Calculated properties

Compound	Space group	System	Functional	Remark	Result	measured
ZrOTe	F-43m	-	GW (G0W0@LDA)	-	calculated band gap E_g 0.91 eV	-
In2Ga2As3Sb	R3m	+1.5% uniaxial deformation along [0001]	DFT-r2SCAN	-	volume 27.4 Å³ per atom	-
MnFe2Ni	P4/mmm	+2% uniaxial strain along [001]	DFT (LDA)	doubtful	volume 10.1 Å³ per atom	-
Ga2PAs	P-4m2	-	DFT-PBEsol	-	direction-averaged hole mass m_h (harmonic mean) 0.143 m₀; modulus of rigidity (Hill average) 48.03 GPa; Young's modulus (Voigt–Reuss–Hill average) 119.3 GPa; c11 149.9 GPa; c12 26.61 GPa	-
LiHS	Pmc21	-3% uniaxial strain along [010]	PBE+D3(BJ)	-	total energy per atom referenced to zero strain 2.349 meV atom⁻¹; σ (uniaxial, tension positive) -1.575 GPa	-
LiFeH4	Cmmm	-	rev-vdW-DF2	-	unit-cell parameter a 5.659 Å; b-axis lattice constant 6.267 Å; lattice constant c 2.523 Å; calculated density 2.480 g/cm^3; average nearest-neighbor distance ⟨d_NN⟩ 1.640 Å	-
AlInGa4N6	Cm	+2.25% shear strain between [100] and [010]	GFN1-xTB (tight binding)	-	total energy per atom referenced to zero strain 1.032 meV atom⁻¹; shear stress 1.095 GPa	-
4H-Ge	-	-	DFT-PBEsol	doubtful: the k-mesh, or the interpolation on it, may be too coarse	lowest optical phonon frequency at Γ (imaginary shown as negative) 46.95 cm-1	-
Si5C2Ge2Sn	R3m	-	DFT-r2SCAN	-	calculated band gap E_g 0.00 eV	-
InGaTe3	P6_3/mmc	-	DFT-PBE	-	volume 33.2 Å³ per atom	-
cubic BaTiO3	-	-	GW (G0W0@PBEsol)	-	calculated minimum direct band gap 3.288 eV	band gap = 3.41 eV (thermal gap from high-temperature equilibrium conductivity (above 600 C), conductivity minimum vs PO2)
ZrTaPtZn	P4mm	-	DFT-r2SCAN	-	volume 17.4 Å³ per atom	-
3C-Ag	-	-	DFT-PBEsol	-	bulk modulus 119 GPa	bulk modulus = 100.7 GPa (298 K, isothermal)
MgLi2P	Pnma	-	AM05	-	average DOS within approximately ±0.4 eV of the Fermi level 0.291 states/eV per atom	-
ZrGeH3	Cmcm	-	PW91	-	average DOS within approximately ±0.2 eV of the Fermi level 0.147 states/eV per atom	-
HfZrTi2O8	Cm	-	DFT-r2SCAN	without LO-TO splitting	top zone-centre optical mode 862 cm-1	-